r²SCAN+rVV10 gives tetragonal (P42/nmc) ZrO2 with Sc on 6.25% of the cation sites and compensating vacancies on 1.56% of the O sites (clamped to the polar phase's (111) plane at 0% biaxial strain, in its own lowest orientation, one quasi-random Zr30Sc2O63 cell) an ECN(Sc) of 6.0, a mean interatomic distance from Sc to its bonded neighbors of 2.139 Å, an ECN(Zr) of 6.7, a mean interatomic distance from Zr to its bonded neighbors of 2.157 Å, an ECN(O) of 3.4 and a mean interatomic distance from O to its bonded neighbors of 2.156 Å.